First-principles data

Compound, Symmetry, Case, Method, Remark, Result
Ba4GeSi, P4/mmm, (101) surface, r2SCAN, "on (101), N next to Ba, H to Si", "E_ads(dissociated NH3, adjacent fragments, r2SCAN) -1.05 eV"
SbC2N2F5(1 1 1) surface, Cmcm, -, r2SCAN+rVV10, -, surface formation energy 0.12 J/m²
CuAl2-type Sn2Fe(1 0 1) surface, -, -, r2SCAN, -, surface formation energy 0.75 J/m²
RuTi16Zn15O48, R3, "wavelength: 450, thickness: 1000, diameter: 30, bias: 2, gap: own, bands: semilocal", "r2SCANh, with r2SCAN's spin-orbit correction", -, calculated absorber energy bandgap (E_g) in the photodiode 2.15 eV
Y4Sb3O(1 1 1) surface, P4/nmm, -, r2SCAN, -, surface formation energy 0.75 J/m²
Nb3KO8, Cmcm, -, r2SCAN, -, shear modulus 25.7 GPa; Young modulus 68.4 GPa
Pd2OsTe6, P-31m, -, r2SCAN+rVV10, -, E_f -0.21 eV per atom
Sn7Ge15IrSbO48, P1, -, r2SCANh, -, E_f -1.69 eV per atom
VNb2S4(2 0 -1) surface, P2_1/m, -, r2SCAN, -, work function 4.84 eV
ZnNi3O4, I4/mmm, "(100) surface, slab: large", "learned potential, on a structure that it relaxed and DFT didn't", -, "E_ads of OH (MLIP energy and geometry, no DFT relaxation) 1.66 eV"
IrSiTe, P2_1/c, -, r2SCAN+rVV10, -, crystal density 10.00 g/cm3; signed distance to the hull of all other phases (positive above) -47 meV/atom; E_coh 5.52 eV per atom
ordered Ta0.5Nb0.5, Cmmm, -, r2SCAN, -, crystal density 12.29 g/cm3; signed distance to the hull of all other phases (positive above) 31 meV/atom; E_coh 7.17 eV per atom; density of states at the Fermi energy 0.87 per eV per atom
Pd33Se4, Amm2, -, "r2SCAN+rVV10, with faces that a learned potential relaxed and DFT didn't", -, "nanoparticle formation energy ΔE_f at a size of 5 nm, using slab models relaxed only with a machine-learned interatomic potential 0.093 eV per atom"
Fe2TeO6, P42/mnm, -, r2SCAN, -, crystal density 5.75 g/cm3; signed distance to the hull of all other phases (positive above) -74 meV/atom; E_coh 4.61 eV per atom
Be2GeSiN4, Pmn21, (010) surface, r2SCAN, -, surface formation energy 1.26 J/m²
VAlN2(10-10) surface, P6_3/mmc, -, r2SCAN, -, surface formation energy 2.49 J/m²